Simulation summary

When Ti2Mo2S5Se3 (space group P3m1) (+2.25% shear strain between [11-20] and [1-100]) is calculated with LDA, the D(E) averaged from about 0.4 eV below to about 0.4 eV above E<sub>F</sub> is 0.296 states/eV per atom, the strain energy per atom is 1.640 meV per atom and the shearing stress (τ) is 1.250 GPa.
When Ti<sub>4</sub>MoPt (space group P4/mmm, no. 123) is calculated with LDA, the D(E) averaged from about 0.4 eV below to about 0.4 eV above E<sub>F</sub> is 1.266 states/eV per atom.
We ran rMS-RPBEl on Pd<sub>3</sub>Ag<sub>2</sub>AuO<sub>6</sub> (space group P2/m, no. 10) and found that its D(E) averaged from about 0.4 eV below to about 0.4 eV above E<sub>F</sub> is 0.348 states/eV per atom.
When LaCo<sub>2</sub>BSi (space group I4mm, no. 107) is calculated with HSE06, the D(E) averaged from about 0.4 eV below to about 0.4 eV above E<sub>F</sub> is 0.348 states/eV per atom.
When Ti<sub>3</sub>PtSe<sub>8</sub> (space group P-3m1, no. 164) is calculated with r²SCAN+rVV10, the D(E) averaged from about 0.4 eV below to about 0.4 eV above E<sub>F</sub> is 0.293 states/eV per atom.
When Ta<sub>4</sub>Pd<sub>3</sub>Pt<sub>3</sub> (space group Cmmm, no. 65) is calculated with LDA, the D(E) averaged from about 0.4 eV below to about 0.4 eV above E<sub>F</sub> is 0.676 states/eV per atom.
We ran r²SCAN+rVV10 on CoRh<sub>3</sub>S<sub>8</sub> (space group R-3m, no. 166) and found that its D(E) averaged from about 0.4 eV below to about 0.4 eV above E<sub>F</sub> is 0.800 states/eV per atom, its second-order elastic constant C<sub>11</sub> is 112.1 GPa, its second-order elastic constant C<sub>12</sub> is 82.82 GPa, its second-order elastic constant C<sub>13</sub> is 24.23 GPa, its second-order elastic constant C<sub>33</sub> is 83.36 GPa and its second-order elastic constant C<sub>44</sub> is -8.57 GPa.
We ran HSE06 on Ta<sub>3</sub>Nb<sub>2</sub>W (space group Cmmm, no. 65) and found that its D(E) averaged from about 0.4 eV below to about 0.4 eV above E<sub>F</sub> is 0.970 states/eV per atom, its highest Γ-point phonon frequency of the simulation cell is 204.4 cm-1 and its energy relative to the composition-weighted average of Nb<sub>5</sub>W and Ta<sub>5</sub>W in their Cmmm forms is -1.571 meV per atom.
When Y<sub>2</sub>ZnAl<sub>3</sub> (space group P6<sub>3</sub>/mmc, no. 194) is calculated with r²SCAN+D3(BJ)-ATM+SOC, the D(E) averaged from about 0.4 eV below to about 0.4 eV above E<sub>F</sub> is 0.577 states/eV per atom.
We ran PBEsol on Ir10CoNi (space group I4/mmm) and found that its D(E) averaged from about 0.4 eV below to about 0.4 eV above E<sub>F</sub> is 1.077 states/eV per atom, its spin polarization near E<sub>F</sub> is -9.46 %, its Hill-averaged shear modulus G<sub>H</sub> is 215.4 GPa, its Hill-averaged Young's modulus is 536.8 GPa, its highest Γ-point phonon frequency of the simulation cell is 255.8 cm-1 and its maximum atom-resolved spin moment is 1.350 μ_B.
When WTlOIBr3 (space group Cm) is calculated with optB86b-vdW, the D(E) averaged from about 0.4 eV below to about 0.4 eV above E<sub>F</sub> is 0.581 states/eV per atom.
We ran r²SCAN+rVV10 on Ge<sub>3</sub>TeSe<sub>8</sub> (space group R-3m, no. 166) and found that its D(E) averaged from about 0.4 eV below to about 0.4 eV above E<sub>F</sub> is 0.227 states/eV per atom.
When Pt<sub>4</sub>S<sub>3</sub>Se<sub>5</sub> (space group P3m1, no. 156) is calculated with LDA, the D(E) averaged from about 0.4 eV below to about 0.4 eV above E<sub>F</sub> is 0.216 states/eV per atom.
We ran PBEsol on HfTaV2Ge2 (space group P4mm) and found that its D(E) averaged from about 0.4 eV below to about 0.4 eV above E<sub>F</sub> is 0.480 states/eV per atom.
When Pd2B (space group Pnnm) is calculated with r²SCAN+SOC, the D(E) averaged from about 0.4 eV below to about 0.4 eV above E<sub>F</sub> is 0.254 states/eV per atom.
When Pt<sub>2</sub>Ni<sub>4</sub>Al<sub>3</sub>Ge<sub>3</sub> (space group I4/mmm, no. 139) is calculated with r2SCAN, the D(E) averaged from about 0.4 eV below to about 0.4 eV above E<sub>F</sub> is 0.366 states/eV per atom.